pristine molybdenum (110) substrate, C atom (bonded to N and 3 C; one of 2 alike) of intact adsorbed SiH2(NHtBu)2, surface coverage 0.65 nm⁻² / r2SCAN+rVV10 (remark: at best metastable, as a reacted form is lower) / d_C-N: 1.50 angstrom / minimum bond distance r_min(C–C): 1.52 angstrom / longest C–C bond length: 1.53 angstrom / height above the topmost non-hydrogen atom of the adsorbate-free surface: 3.6 angstrom